DFT results

* Al segregated at the Σ9 (114)[1-10] symmetric tilt grain boundary in fcc Rh, on the Rh site under the strongest compression, 1 solute/1.23 nm²: DFT-r2SCAN (remark: this method missed its lab check) solute segregation energy, referenced to a substitutional site in bulk Rh (negative values favour segregation) -0.03 eV